DFT results

formula	space group	functional	result
lanarkite-type Pb2O5Se	-	DFT-r2SCAN	electron effective mass m* 0.59 m₀
Fe6CoIr	P4/mmm	DFT-r2SCAN	theoretical energy gap including spin-orbit interaction 0.00 eV
NASICON-type NaSn2P3O12	No. 148	DFT-r2SCAN	r2SCAN-calculated gap in the absence of spin-orbit effects 4.58 eV
CaAu10Bi	Pmmm	DFT-r2SCAN	CIELAB lightness L* 81; CIE a* 4; CIE 1976 b* coordinate 10; C* 11
V5NiRu6	Immm	DFT-r2SCAN	modulus of rigidity (G) 89.6 GPa; elastic modulus (E) 240 GPa; negative ratio of transverse to axial strain 0.34; theoretical density 9.67 g/cc; bulk modulus B 252 GPa; elastic anisotropy index Aᵁ 0.69
Ga2CoZr3Hf3	No. 189	DFT-r2SCAN	total spin magnetic moment with spin-orbit coupling 0.74 μB per formula unit
In7Au4Ca3	No. 12	DFT-r2SCAN	electronic density of states at the Fermi level N(E_F) 0.36 per eV per atom
TaSbO4	Pc	DFT-r2SCAN	formation energy per atom -2.3 eV/atom
MoCaNaF6	No. 163	DFT-HSE06	magnitude of the largest Mo magnetic moment within atomic spheres 1.75 μ_B
Ru3NiP8	No. 10	DFT-r2SCAN	zz component of the Ni electric-field-gradient tensor in its principal axis system 3.29 ×10²¹ V/m²; asymmetry parameter η of the Ni EFG tensor 0.07; Ni quadrupolar coupling magnitude 12.9 MHz; frequency of the uppermost Ni NQR line 6.46 MHz
Zr2Pd2Zn	P4/mbm	DFT-r2SCAN	abs. cross section per particle volume (small sphere in water, 400–700 nm) 14 μm²/μm³; abs. cross section per particle volume (small sphere in water, 700–1350 nm) 5.4 μm²/μm³
BiBa6Se2I3	No. 12	r2SCAN+rVV10	ρλ along the worst axis 37.4 ×10⁻¹⁶ Ω m²
Ag3La2	No. 139	DFT-r2SCAN	hyperbolic window width 0.00 eV; interband ε_2 averaged over 800–2500 nm 28
K2CsI3	No. 71	DFT-HSE06	theoretical smallest direct gap 4.90 eV; theoretical energy gap including spin-orbit interaction 4.57 eV; theoretical direct band gap with SOC 4.57 eV
LiBeGaCl4	P21/m	r2SCAN+rVV10	intralayer electron effective mass 1.5 m₀; electron density-of-states effective mass 1.3 m₀; conduction-band effective DOS at 300 K 3.9e+19 per cm³; gap to the next-higher conduction band 0.10 eV; hole effective mass m_h* 1.0 m₀; in-plane hole mass 1.6 m₀
FePt2Cu	R-3m	DFT-r2SCAN	magnetic moment per atom 0.9 μB/atom
Zn5Co2La	No. 71	DFT-r2SCAN	number of electrons in occupied 3d states per Zn atom 10; centre of gravity of the occupied Zn 3d states with respect to the Fermi energy -7.31 eV
YGaSi	I41md	DFT-r2SCAN	bare conduction-electron plasma energy E_p 2.29 eV; minimum unscreened plasma energy over polarizations 2.15 eV; lowest plasmon energy 15.22 eV; plasmonic quality factor −ε_1/ε_2 at 633 nm 0.04; absorptance averaged over the solar spectrum in the opaque limit 44 %; visible light transmittance of a 10 nm film 25 %
WTeS	F-43m	DFT-r2SCAN	electronic density of states at the Fermi level N(E_F) 0.68 per eV per atom
C11H16Cl2N2OPdS	P-1	r2SCAN+rVV10	number of electrons in occupied 3p states per Cl atom 5.5; barycentre of the filled part of the Cl 3p band referenced to the valence band edge E_v -1.62 eV
Zr2CuLi3S6	No. 12	DFT-r2SCAN	number of electrons in occupied 3d states per Cu atom 9.8; barycentre of the filled part of the Cu 3d band referenced to the valence band edge E_v -1.27 eV; number of electrons in occupied 4d states per Zr atom 2.6; number of electrons in occupied 3p states per S atom 4.9; barycentre of the filled part of the S 3p band referenced to the valence band edge E_v -3.41 eV
Mn4Sm8Ba5O21	No. 87	r2SCAN+U	total mag. moment w/o 4f contribution 0.00 μB per formula unit
FeNi2Pt8	C2/m	DFT-r2SCAN	V/N 14 Å³/atom
Fe2CoNi5	Pbam	DFT-r2SCAN	Drude plasma energy ħΩ_p 6.23 eV; root mean square (RMS) electron velocity on the Fermi surface 6.50 ×10⁵ m/s; resistivity–mean free path product (ρλ) 10.5 ×10⁻¹⁶ Ω m²; ω_p,min 6.15 eV; maximum Drude plasma frequency 6.35 eV; resistivity–mean free path product along the best axis 9.58 ×10⁻¹⁶ Ω m²
AuNiO2	No. 194	r2SCAN+U	bare conduction-electron plasma energy E_p 4.20 eV; minimum unscreened plasma energy over polarizations 3.58 eV; lowest plasmon energy 7.42 eV; absorptance averaged over the solar spectrum in the opaque limit 55 %; visible light transmittance of a 10 nm film 73 %; hyperbolic window width 0.00 eV
CaLa2Ni6	P6/mmm	DFT-r2SCAN	Drude plasma energy ħΩ_p 2.85 eV; root mean square (RMS) electron velocity on the Fermi surface 4.16 ×10⁵ m/s; resistivity–mean free path product (ρλ) 27.7 ×10⁻¹⁶ Ω m²; ω_p,min 2.76 eV; maximum Drude plasma frequency 3.01 eV; resistivity–mean free path product along the best axis 26.7 ×10⁻¹⁶ Ω m²
Cu4P3Se4	No. 2	DFT-r2SCAN	effective hole mass along a direction tilted 27° from the normal to the b–c plane 0.56 m₀; valence-band hole effective mass at an angle of 31° to the reciprocal axis c* 2.6 m₀; effective mass of holes at 40° to the c-axis 3.8 m₀
FeS6F2	No. 2	r2SCAN+rVV10 shifted to the HSE06 gap	refractive index for 589 nm light polarised at an angle of 3° to the a-axis 2.04; n (λ = 589 nm, E at 37° to b) 2.42; refractive index (589 nm, 48° from c) 2.82
HfFr4Po4	No. 121	r2SCAN+rVV10	number of electrons in occupied 5d states per Hf atom 2.8; barycentre of the filled part of the Hf 5d band referenced to the valence band edge E_v -1.24 eV; number of electrons in occupied 6p states per Po atom 4.9; barycentre of the filled part of the Po 6p band referenced to the valence band edge E_v -0.92 eV
C10H10Br2CdN2S2	No. 43	r2SCAN+rVV10	electron effective mass along [001] 3.6 m₀; electron effective mass m_e* along the a direction 4.0 m₀; m_e* along b 22 m₀
Ga2Ti2Sc	No. 127	DFT-r2SCAN	d_NN(Ga–Ga) 2.57 Å; first-neighbor distance r(Ti–Ga) 2.66 Å; first-neighbor distance r(Sc–Ga) 2.86 Å
GaTi4N2	No. 63	DFT-r2SCAN	Ti 3d projected DOS at the Fermi level (states/eV per Ti atom) 0.69; Ga 4s projected DOS at the Fermi level (states/eV per Ga atom) 0.005; Ga 4p projected DOS at the Fermi level (states/eV per Ga atom) 0.12; N 2p projected DOS at the Fermi level (states/eV per N atom) 0.039